Calculated properties

| Crystal | Space group | System | Theory | Remark | Result |
|---|---|---|---|---|---|
| m-HfO2(001) on a-SiO2 | - | Si atom (bonded to 1 F at 1.57 Å and 3 O at 1.61 to 1.67 Å; bonded to the added F; 1.4 Å into the amorphous SiO2 from the interface) at an O vacancy with added 2 F (charge 0; 0.1 Å into the amorphous SiO2 from the interface) in a stack | HSE06 | one small model of the interface; atoms move off their sites | Si IAO charge (ground state) 1.88 e |
| Co diffusion along the Cu(111)/Ti-terminated TiN(111) coincidence interface | - | commensurate 4:3 interface supercell, rotated 30°, TiN strained -2.4%/-2.4% | RPBE | the same calculation in r2SCAN missed its lab check; an idealized interface | energy of Co in the substitutional position above its ground-state configuration there 0.00 eV |
| amorphous Ga-Zn mixed oxide with a molar Ga-to-Zn ratio of 2:1 | - | H atom (neighbours Zn at 1.75 Å (which has 3 O), Ga at 1.76 Å (3 O); nearest O at 2.45 and 2.50 Å) at an O vacancy with one H 3.0 Å away (charge -1; as H on metal; the missing O was bonded to 2 Ga and 2 Zn; the metals nearest to the vacant site are Ga at 1.1 Å, Ga at 1.7 Å, Zn at 2.5 Å, Ga at 3.2 Å and Zn at 3.4 Å) | LAK on r²SCAN geometries | such values missed their lab check, which had only other elements; a learned potential made the glass; metals trap two of the electrons; includes a lasting rearrangement of the glass | nuclear quadrupole coupling constant C_Q of ²H 0.051 MHz; η (EFG) 0.58 |
| alpha-quartz SiO2 | P3221 | Sn on Si's site next to interstitial Na, charge 0, spin 1/2, about C1 symmetry, nucleus: Sn with 4 O at 1.99 to 2.05 Å, part of the defect and with the most spin | HSE06 | the isotropic part lacks core polarization | ¹¹⁹Sn isotropic hyperfine parameter -14343 MHz; A_dip(¹¹⁹Sn) (A∥ = A_iso + 2A_dip) -229 MHz |
| monoclinic hafnium dioxide | - | N dopant on an O site neighboring the Li interstitial, charge +1, spin 1/2, on the O site with 3 Hf at a mean 2.08 Å, about C1 symmetry, nucleus: Li with 4 O at 1.81 to 2.27 Å, 1 N at 2.11 Å and 3 Hf at 2.46 to 2.75 Å, part of the defect, 2.11 Å from the atom with the most spin | HSE06 | this charge is never the stable one | isotropic HFCC of ⁷Li -1.19 MHz; ⁷Li dipolar hyperfine coupling T (A∥ = a_iso + 2T) 2.33 MHz; e²qQ/h for ⁷Li 0.24 MHz; quadrupole asymmetry parameter 0.68; spin density integrated over the atom's Voronoi cell 0.002 electrons |
| amorphous InGaZnO_x (In/Ga/Zn molar ratio 1/1/2) | - | Ga atom (bonded to 4 O; to 5 O without the defect; 2.48 Å from the defect) at an O vacancy (charge 0; the missing O was bonded to 1 In, 1 Ga and 2 Zn; nearest metals Zn at 1.8 Å, In at 1.9 Å, Zn at 1.9 Å, Ga at 2.5 Å and Zn at 3.4 Å) | r2SCAN | such values missed their lab check; a learned potential made the glass | ⁷¹Ga quadrupolar coupling constant C_Q -18.5 MHz; η (EFG) 0.75 |
| V_N + H near the Al2SiO5/GaN(0001) interface | - | 0.8 Å inside GaN from interface 2, Al2SiO5/GaN on the (000-1) N face | r2SCAN | one site in one model; shallow levels aren't counted; the passivant doesn't stay bonded at the defect; includes a wider rearrangement of the stack; its depth differs with its charge | charge state with minimum formation energy at the GaN VBM 4 e; stable charge q at the GaN conduction-band edge Fermi level position 0.00 e |
| elementary step cyclo[CCHCHCHCHCH]_ads → cyclo[CCCHCHCHCH]_ads + H_ads at the Si-terminated Mo5Si3(110) surface | - | - | optB88-vdW//rev-vdW-DF2 | the same calculation in rev-vdW-DF2 missed its lab check | activation energy from the adsorbed reactant 0.88 eV |
| W | Pm-3n | Zn on W's site, the lowest of the inequivalent sites | RPBE on r²SCAN geometries | not checked against measurements | heat of solution of Zn from bulk zinc 1.12 eV |
| the reaction CH2CHCH* → CHCHCH* + H* on Ni-terminated δ-Ni2Si(100) (axes b < a < c) precovered with 15.3 Si per nm² | - | 1.05 nm² cell | optB88-vdW//rev-vdW-DF2 | the same calculation in rev-vdW-DF2 missed its lab check on clean surfaces' barriers; the surface itself rearranges | activation energy from the adsorbed reactant 1.59 eV |
| gallium(III) arsenide (GaAs) | F-43m | ordered substitutional alloy with Se occupying 1/8 of the As sites, charge-neutral Ga8As7Se cell with F-43m symmetry, under [111] uniaxial tensile stress, remaining stresses zero | r2SCAN | on a k-mesh that may miss the band edges | theoretical HOMO–LUMO gap under 0% tensile strain (zero if the dopant introduces carriers) 0.00 eV; theoretical HOMO–LUMO gap under 1% tensile strain (zero if the dopant introduces carriers) 0.00 eV; theoretical HOMO–LUMO gap under 2.5% tensile strain (zero if the dopant introduces carriers) 0.00 eV; theoretical HOMO–LUMO gap under 5% tensile strain (zero if the dopant introduces carriers) 0.00 eV; theoretical HOMO–LUMO gap under 7.5% tensile strain (zero if the dopant introduces carriers) 0.00 eV; theoretical HOMO–LUMO gap under 10% tensile strain (zero if the dopant introduces carriers) 0.00 eV |
| gaseous ZnEtPh | - | name: ethyl(phenyl)zinc | binary-encounter-Bethe (BEB) theory on G0W0 levels//ωB97X-D3(BJ) | not checked against measurements | total electron-impact ionization cross section at 10 eV 0.487 Å²; total electron-impact ionization cross section at 12 eV 1.63 Å²; total electron-impact ionization cross section at 15 eV 4.28 Å²; total electron-impact ionization cross section at 20 eV 9.24 Å²; total electron-impact ionization cross section at 30 eV 16.4 Å²; total electron-impact ionization cross section at 50 eV 22.1 Å² |
| amorphous InGaZnO_x (In/Ga/Zn molar ratio 1/4/1) | - | O atom (bonded to 3 Ga; 1.79 Å from the defect) at an O vacancy (charge 0; the missing O was bonded to 3 Ga; nearest metals Ga at 1.4 Å, Ga at 1.7 Å, Ga at 2.0 Å, Ga at 3.3 Å and Ga at 3.7 Å) | LAK on r²SCAN geometries | such values missed their lab check; a learned potential made the glass; includes a lasting rearrangement of the glass | nuclear quadrupole coupling constant C_Q of ¹⁷O 5.71 MHz |
| bare Ru(0001) | - | band of the antisymmetric deformation of CH3 bonded to N (the lower in wavenumber of 2 such; 2 modes per cell) at the reacting site after the step SiMe3* → SiMe2* + Me* (earlier: SiMe3(NMe2) dissociates at its bond to NMe2), 1.0 nm² cell | r²SCAN+rVV10 | such values missed their lab check in r2SCAN+rVV10; the product may have lower forms | intensity-weighted centroid of the harmonic frequencies 1389 cm⁻¹; harmonic wavenumber with deuterium substituted for hydrogen 997 cm⁻¹ |
| N_O near the Al2O3/Al0.25Ga0.75N(0001) interface | - | depth 4.5 Å in a-Al2O3 from interface 2 with the N face (000-1) of Al0.25Ga0.75N, site with 3 Al neighbours | HSE06 | one site in one model; shallow levels aren't counted | charge state with minimum formation energy at the Al0.25Ga0.75N VBM 1 e; stable charge q at the Al0.25Ga0.75N conduction-band edge Fermi level position -1 e |
| Te-doped InGaZnO4 (R3m, 11.1% of Ga sites substituted, 1.4×10²¹ cm⁻³) | - | gallium and zinc occupying different crystal layers, neutral dopant superlattice, r2SCAN cell parameters of the undoped host, site symmetry m (Cs), SOC excluded | HSE06 on r²SCAN geometries | not checked against measurements; another form is close in energy, and other methods may prefer it; the conduction band edge is ill-defined | shift due to doping of the lowest-lying minority-spin state of the split conduction band minimum (CBM) -2.283 eV; spectral weight of the lowest level of the split conduction band edge (minority spin) 25 %; shift of the second-lowest minority-spin CBM-derived level upon doping 0.449 eV; spectral weight of the 2nd-lowest sublevel of the split CB edge for minority spin 71 % |
| tetragonal germanium oxide | - | N dopant on an O site neighboring an O vacancy, charge 0, spin 1/2, about C2v symmetry, nucleus: O with 3 Ge at 1.87 to 1.93 Å, 1.87 Å from the atom with the most spin, mean of 4 alike | r²SCAN on HSE06 geometries | this charge is never the stable one; in a test radical the isotropic part was over 25% off the all-electron value | a_iso(¹⁷O) -44.1 MHz; ¹⁷O anisotropic hfi parameter (A∥ − a)/2 -5.88 MHz |
| rutile titania | P4_2/mnm | Hg dopant on a Ti site, spin-polarized, total moment 0 μB at charge state 0 and 1 μB at charge state -1, not the lowest-energy structure but a metastable one at charge state 0 | HSE06 | one charge is never the lowest (negative U); depends on the cell's size; such energies were too low in their lab check | vertical emission energy for radiative electron capture at charge state 0 1.57 eV |
| amorphous GeSe | - | reaction Ge-Ge + HCl → Ge-Cl + H-Ge of one molecule with one Ge-Ge bond, at one 2.5 Å bond picked as typical, with the attacked Ge bonded to 3 Se and 1 Ge, and the leaving Ge to 4 Ge at angles of 82°, 107° and 112° to the bond | rev-vdW-DF2 on r²SCAN+rVV10 geometries | the same calculation in r2SCAN+rVV10 missed its lab check on reaction energies; a learned potential made the glass | reaction energy ΔE referenced to the isolated molecule and the bare glass, negative if favorable 0.27 eV |
| Au at the Σ17 (530)[001] symmetric tilt boundary in bcc Mo | - | on the most open Mo site of the GB, 1 solute/0.87 nm² | r2SCAN | this method missed its lab check | impurity segregation energy with respect to the substitutional position in bulk Mo (negative = attractive) -0.97 eV |
| wurtzite zinc(II) oxide | P6_3mc | Li dopant on a Zn site neighboring the Li interstitial, charge 0, Cs symmetry, local vibrational mode: the 7th highest of 8, in a phonon gap | r2SCAN | its lab check passed, but had no case like this; the structure may be metastable in r2SCAN | harmonic LVM isotope shift, ⁶Li substituted for ⁷Li at both of the defect's Li atoms 3.2 cm⁻¹; harmonic wavenumber shift Δν for ¹⁸O-for-¹⁶O substitution at one oxygen atom 1.81 Å from the defect's lithium -6.5 cm⁻¹ |
| SiC (4H polytype, (0001) surface, each top Si singly H-terminated) | - | etch step (*C)3Si• + CF4(g) → (*C)3SiF + CF3(g) (the dangling bond taking F from CF4), 0.98 nm² surface cell | RPBE//r²SCAN+rVV10 | not checked against measurements; on the hexagonally stacked one of this polytype's two terraces | energy change on adsorption of the intact reactant (negative if bound) 0.02 eV; ΔE (separated reactants → separated products) -0.95 eV; reaction energy from separated reactants to adsorbed products -0.86 eV; energy required to desorb the volatile reaction product -0.10 eV |
| β-Si3N4(0001) with 6.0 NH2 and 6.0 NH per nm² | - | band of the C-C stretch of CH bonded to two C and Hf (the lower in wavenumber of 2 such; one mode per cell) at the reacting site after the step N-H* + HfCp(NMe2)3 → N-Hf(C5H5)(NMe2)2* + HNMe2, 1.5 nm² cell | PBEsol | not checked against measurements; the product may have lower forms | IR intensity per cell with the field normal to the surface 0.5 km/mol |
| amorphous Ga-Zn oxide (Ga:Zn = 5:1) | - | Ga atom (bonded to 5 O at 1.84 to 2.12 Å), defect-free, quenched sample 5 | r2SCAN | such values missed their lab check; a learned potential made the glass | ⁷¹Ga quadrupolar coupling constant C_Q -23.5 MHz; η (EFG) 0.81 |
| amorphous In-Ga-Zn oxide (In:Ga:Zn = 3:2:1) | - | O atom (bonded to 3 In at 2.05 to 2.28 Å), defect-free, quenched sample 5 | r2SCAN | such values missed their lab check; a learned potential made the glass | nuclear quadrupole coupling constant C_Q of ¹⁷O 4.94 MHz; η (EFG) 0.60 |
| gas-phase dissociative ionization e⁻ + Te(NEt2)(OH) → Te(OH)⁺ + NEt2 + 2 e⁻ | - | - | ωB97M-V//ωB97X-D3(BJ) | not checked against measurements | 0 K thermochemical limit for the reaction 10.54 eV |
| amorphous In-Zn mixed oxide with a molar In-to-Zn ratio of 5:1 | - | O atom (bonded to 4 In; 2.50 Å from the defect) at an O vacancy with one H 2.8 Å away (charge -1; as H on metal; the missing O was bonded to 3 In; the metals nearest to the vacant site are In at 1.5 Å, In at 1.9 Å, In at 2.3 Å, In at 2.8 Å and In at 3.4 Å) | LAK on r²SCAN geometries | such values missed their lab check; a learned potential made the glass; metals trap two of the electrons, and in HSE06 such forms are almost never as stable as charge +1 | nuclear quadrupole coupling constant C_Q of ¹⁷O -1.75 MHz |
| bare CoSi2(111), ending in a Si-Co-Si trilayer | - | ordered monolayer of the amine C10H6F17N (R-NH2 → RNH2*, R = 1H,1H,2H,2H-perfluorodecyl), 1-molecule cell, 2.73 molecules/nm² | rev-vdW-DF2 | not checked against measurements | ΔE_rxn per molecule (vs uncoated surface + gas, negative if favourable) -1.60 eV; areal reaction energy ΔE/A (uncoated surface and gas as reference, ΔE < 0 favorable) -4.4 eV/nm²; surface work function prior to functionalisation 5.31 eV |
| adsorbate-free Pd(111) | - | surface Pd atom (bonded to H and 9 Pd; level with the adsorbate-free surface's top heavy atom; one of 3 alike) beside the adsorbed product of the step SiH4 → SiH3* + H*, coverage 0.95 × 10¹⁴ cm⁻² | RPBE ΔSCF on r²SCAN+rVV10 geometries | its lab check passed, but had no case like this; the product may have lower forms | binding energy of the Pd 3d5/2 photoemission line (zero at the Fermi level, calibrated using one measured line) 335.00 eV; binding energy offset of the palladium 3d5/2 photoemission peak from the substrate's own peak -0.09 eV |
| adsorbed AlH(CH3)2 on the mixed Al/Ni-terminated (110) surface of NiAl with an ethylcyclopentadienyl (EtCp) precoverage of 3.0 per nm² | - | surface cell area 1.64 nm² | rev-vdW-DF2 | - | minimum adsorbate–surface Al–Ni distance 2.46 Å; shortest Al(adsorbate)–Al(surface) bond length 2.87 Å; minimum adsorbate–surface H–Ni distance 1.56 Å; longest Al-C bond length in the adsorbate 2.03 Å; d_Al–H of the adsorbed species 1.88 Å |
| amorphous InGaZnO_x (In/Ga/Zn molar ratio 1/2/1) | - | O atom (bonded to 1 In, 1 Ga and 1 Zn; 3.72 Å from the defect) at an O vacancy holding one H (charge +1; as H on metal; the missing O was bonded to 1 In and 2 Ga; nearest metals Ga at 1.6 Å, Ga at 2.8 Å, In at 2.8 Å, In at 2.9 Å and Zn at 3.2 Å) | LAK on r²SCAN geometries | such values missed their lab check; a learned potential made the glass | nuclear quadrupole coupling constant C_Q of ¹⁷O 4.44 MHz |
| dissociation of adsorbed CCHCH2CHCCHCO into adsorbed CCHCH2CHCCHC and O on Pt(111) | - | - | harmonic transition-state theory on r²SCAN+rVV10//rev-vdW-DF2 | the same calculation in rev-vdW-DF2 missed its lab check on barriers | log10 of the rate constant of the forward reaction in s⁻¹ at 200 °C -15.9; log10 of the rate constant of the forward reaction in s⁻¹ at 300 °C -10.9; log10 of the rate constant of the forward reaction in s⁻¹ at 400 °C -7.4; common logarithm of the rate constant of the back reaction in s⁻¹ per site, at 300 °C and unit coverages -2.6 |